Computed values

gas-phase ligand exchange Sc(Me-amd)Cp2 + AlH3 → ScHCp2 + AlH2(Me-amd), Me-amd: N,N'-dimethylacetamidinate; collision-limit rate theory on ωB97M-V//ωB97X-D3(BJ) (remark: not checked against measurements; no saddle was found, and the real rate may be far lower; one step's saddle wasn't found in DFT; the pair may be trapped as a complex); log10 of the upper-bound bimolecular rate constant in cm³/(molecule·s) at 100 °C (high-pressure limit) -9.5; log10 of the upper-bound bimolecular rate constant in cm³/(molecule·s) at 200 °C (high-pressure limit) -9.4; log10 of the upper-bound bimolecular rate constant in cm³/(molecule·s) at 300 °C (high-pressure limit) -9.3; log10 of the upper-bound bimolecular rate constant in cm³/(molecule·s) at 400 °C (high-pressure limit) -9.3
the gas-phase ligand exchange Mo((CH3)3CN)2Cl2 + BH3 → MoH((CH3)3CN)2Cl + BH2Cl; collision-limit rate theory on PW6B95-D3(BJ)//ωB97X-D3(BJ) (remark: not checked against measurements; no saddle was found, and the real rate may be far lower; the pair may be trapped as a complex); log10 of the upper-bound bimolecular rate constant in cm³/(molecule·s) at 100 °C (high-pressure limit) -11.8; log10 of the upper-bound bimolecular rate constant in cm³/(molecule·s) at 200 °C (high-pressure limit) -11.0; log10 of the upper-bound bimolecular rate constant in cm³/(molecule·s) at 300 °C (high-pressure limit) -10.5; log10 of the upper-bound bimolecular rate constant in cm³/(molecule·s) at 400 °C (high-pressure limit) -10.1
gas-phase ligand exchange YCp3 + Al(CH3)3 → Y(CH3)Cp2 + Al(CH3)2Cp; collision-limit rate theory on PW6B95-D3(BJ)//ωB97X-D3(BJ) (remark: not checked against measurements; no saddle was found, and the real rate may be far lower); log10 of the upper-bound bimolecular rate constant in cm³/(molecule·s) at 100 °C (high-pressure limit) -24.0; log10 of the upper-bound bimolecular rate constant in cm³/(molecule·s) at 200 °C (high-pressure limit) -20.3; log10 of the upper-bound bimolecular rate constant in cm³/(molecule·s) at 300 °C (high-pressure limit) -18.0; log10 of the upper-bound bimolecular rate constant in cm³/(molecule·s) at 400 °C (high-pressure limit) -16.3
gas-phase oxidative addition TaHCp2 + HBr → TaH2Cp2Br; collision theory for hard spheres 5 Å across (remark: not checked against measurements; no saddle was found, and the real rate may be far lower; one step's saddle wasn't found in DFT; needs a change of spin, so may be far slower; may be far slower at low pressure); upper bound on log10(k∞/cm³ molecule⁻¹ s⁻¹) on the singlet surface at 100 °C -9.6; upper bound on log10(k∞/cm³ molecule⁻¹ s⁻¹) on the singlet surface at 200 °C -9.5; upper bound on log10(k∞/cm³ molecule⁻¹ s⁻¹) on the singlet surface at 300 °C -9.5; upper bound on log10(k∞/cm³ molecule⁻¹ s⁻¹) on the singlet surface at 400 °C -9.4
ligand-exchange pathway from WOF4 + AlI3 to WOF3I + AlFI2 in the gas phase; collision-limit rate theory on CCSD(T)//ωB97X-D3(BJ) (remark: not checked against measurements; no saddle was found, and the real rate may be far lower); log10 of the upper-bound bimolecular rate constant in cm³/(molecule·s) at 100 °C (high-pressure limit) -9.8; log10 of the upper-bound bimolecular rate constant in cm³/(molecule·s) at 200 °C (high-pressure limit) -9.7; log10 of the upper-bound bimolecular rate constant in cm³/(molecule·s) at 300 °C (high-pressure limit) -9.7; log10 of the upper-bound bimolecular rate constant in cm³/(molecule·s) at 400 °C (high-pressure limit) -9.7
the gas-phase protolysis YCl3 + (CH3)3CNH2 → Y((CH3)3CNH)Cl2 + HCl; collision-limit rate theory on CCSD(T)//ωB97X-D3(BJ) (remark: the same calculation in ωB97M-V missed its lab check on rates; no saddle was found, and the real rate may be far lower; the pair may be trapped as a complex); log10 of the upper-bound bimolecular rate constant in cm³/(molecule·s) at 100 °C (high-pressure limit) -24.3; log10 of the upper-bound bimolecular rate constant in cm³/(molecule·s) at 200 °C (high-pressure limit) -21.3; log10 of the upper-bound bimolecular rate constant in cm³/(molecule·s) at 300 °C (high-pressure limit) -19.3; log10 of the upper-bound bimolecular rate constant in cm³/(molecule·s) at 400 °C (high-pressure limit) -17.9
gas-phase protolysis Ru(acac)2(CO)2 + CH3CH(CH3)OH → Ru(CH3CH(CH3)O)(acac)(CO)2 + Hacac, Hacac: acetylacetone (enol), acac: acetylacetonate; collision-limit rate theory on r2SCAN-D4//ωB97X-D3(BJ) (remark: the same calculation in ωB97M-V missed its lab check on rates; no saddle was found, and the real rate may be far lower); log10 of the upper-bound bimolecular rate constant in cm³/(molecule·s) at 100 °C (high-pressure limit) -26.2; log10 of the upper-bound bimolecular rate constant in cm³/(molecule·s) at 200 °C (high-pressure limit) -22.5; log10 of the upper-bound bimolecular rate constant in cm³/(molecule·s) at 300 °C (high-pressure limit) -20.0; log10 of the upper-bound bimolecular rate constant in cm³/(molecule·s) at 400 °C (high-pressure limit) -18.3
gas-phase proton-transfer reaction Zr(NH2)2F2 + NH3 → Zr(NH2)3F + HF; collision-limit rate theory on PW6B95-D3(BJ)//ωB97X-D3(BJ) (remark: the same calculation in ωB97M-V missed its lab check on rates; no saddle was found, and the real rate may be far lower); log10 of the upper-bound bimolecular rate constant in cm³/(molecule·s) at 100 °C (high-pressure limit) -26.1; log10 of the upper-bound bimolecular rate constant in cm³/(molecule·s) at 200 °C (high-pressure limit) -22.6; log10 of the upper-bound bimolecular rate constant in cm³/(molecule·s) at 300 °C (high-pressure limit) -20.2; log10 of the upper-bound bimolecular rate constant in cm³/(molecule·s) at 400 °C (high-pressure limit) -18.5
the gas-phase protolysis TiH(CH3)Cl2 + H2 → TiH2(CH3)Cl + HCl; collision-limit rate theory on PW6B95-D3(BJ)//ωB97X-D3(BJ) (remark: the same calculation in ωB97M-V missed its lab check on rates; no saddle was found, and the real rate may be far lower); log10 of the upper-bound bimolecular rate constant in cm³/(molecule·s) at 100 °C (high-pressure limit) -35.6; log10 of the upper-bound bimolecular rate constant in cm³/(molecule·s) at 200 °C (high-pressure limit) -29.7; log10 of the upper-bound bimolecular rate constant in cm³/(molecule·s) at 300 °C (high-pressure limit) -25.9; log10 of the upper-bound bimolecular rate constant in cm³/(molecule·s) at 400 °C (high-pressure limit) -23.2
gas-phase proton-transfer reaction Hf(NH2)3F + NH3 → Hf(NH2)4 + HF; collision-limit rate theory on PBE0-D3(BJ)//ωB97X-D3(BJ) (remark: the same calculation in ωB97M-V missed its lab check on rates; no saddle was found, and the real rate may be far lower); log10 of the upper-bound bimolecular rate constant in cm³/(molecule·s) at 100 °C (high-pressure limit) -26.2; log10 of the upper-bound bimolecular rate constant in cm³/(molecule·s) at 200 °C (high-pressure limit) -22.6; log10 of the upper-bound bimolecular rate constant in cm³/(molecule·s) at 300 °C (high-pressure limit) -20.2; log10 of the upper-bound bimolecular rate constant in cm³/(molecule·s) at 400 °C (high-pressure limit) -18.5
the gas-phase abstraction Si(CH3)3(N(CH3)2) + F → Si(CH2)(CH3)2(N(CH3)2) + HF; collision theory for hard spheres 5 Å across (remark: not checked against measurements; no saddle was found, and the real rate may be far lower); log10 of the upper-bound bimolecular rate constant in cm³/(molecule·s) at 100 °C (high-pressure limit) -9.3; log10 of the upper-bound bimolecular rate constant in cm³/(molecule·s) at 200 °C (high-pressure limit) -9.2; log10 of the upper-bound bimolecular rate constant in cm³/(molecule·s) at 300 °C (high-pressure limit) -9.2; log10 of the upper-bound bimolecular rate constant in cm³/(molecule·s) at 400 °C (high-pressure limit) -9.1
gas-phase proton-transfer reaction TiH2F2 + H2 → TiH3F + HF; collision-limit rate theory on ωB97M-V//ωB97X-D3(BJ) (remark: this method missed its lab check on rates; no saddle was found, and the real rate may be far lower); log10 of the upper-bound bimolecular rate constant in cm³/(molecule·s) at 100 °C (high-pressure limit) -39.0; log10 of the upper-bound bimolecular rate constant in cm³/(molecule·s) at 200 °C (high-pressure limit) -32.5; log10 of the upper-bound bimolecular rate constant in cm³/(molecule·s) at 300 °C (high-pressure limit) -28.2; log10 of the upper-bound bimolecular rate constant in cm³/(molecule·s) at 400 °C (high-pressure limit) -25.2